## Pt5Au (Pmmn)
r²SCAN results
K_0: 237 GPa

## YAgPd6O8 (Pm-3)
r²SCAN results
K_0: 188 GPa

## KAg3Ru2(SO4)6 (P-1)
r²SCAN results
K_0: 30 GPa

## Sc4PbBi3 (Pm-3m)
r2SCAN+rVV10 results
K_0: 65 GPa